Simulation summary

D022 Al3Nb was studied in WC, where its electronic DOS in a window of about ±0.2 eV centered on the Fermi energy equals 0.164 states/eV per atom and its mean Fermi speed equals 2.904 10⁵ m/s.

Within HSE06+D3(BJ), 1T-NbS2 is found to have an electronic DOS in a window of about ±0.2 eV centered on the Fermi energy of 0.422 states/eV per atom, a mean Fermi speed of 6.098 10⁵ m/s, a VRH shear modulus G of 50.36 GPa, a Young's modulus E in the Hill approximation of 118.3 GPa, an energy relative to the R3m phase of 37.97 meV atom⁻¹ and a Hill-averaged Poisson ratio of 0.175.

Within TM, La2YBiTe2 in Imm2 (-1.2% uniaxial strain along [001]) is found to have an electronic DOS in a window of about ±0.2 eV centered on the Fermi energy of 0.550 states/eV per atom.

Within r2SCAN meta-GGA, In2CuCrS4 in Amm2 is found to have an electronic DOS in a window of about ±0.2 eV centered on the Fermi energy of 0.169 states/eV per atom, a near-E_F spin polarization of 54.40 % and a largest atomic spin magnetic moment of 3.709 μB.

GdSn3 in Pm-3m was studied in PBEsol+SOC (remark: not the ground state), where its electronic DOS in a window of about ±0.2 eV centered on the Fermi energy equals 0.757 states/eV per atom, its largest atomic spin magnetic moment equals 6.635 μB and its magnitude of the largest atomic orbital magnetic moment equals 0.145 μB.

Within vdW-DF3-opt2, HgCs in Pm-3m, no. 221 is found to have an electronic DOS in a window of about ±0.2 eV centered on the Fermi energy of 1.173 states/eV per atom and a mean Fermi speed of 4.708 10⁵ m/s.

GaCu2Pd4Y in R-3m, no. 166 was studied in HSE06 hybrid DFT, where its electronic DOS in a window of about ±0.2 eV centered on the Fermi energy equals 0.366 states/eV per atom.

Ga2Pt2ScAg in P-3m1, no. 164 was studied in DFT (PBEsol), where its electronic DOS in a window of about ±0.2 eV centered on the Fermi energy equals 0.368 states/eV per atom.